Computed values

DFT (LDA) gives Si5GeC6 (P31m) an excess enthalpy over a mechanical mixture of P63mc SiC and P63mc GeC of 1.089 meV atom⁻¹.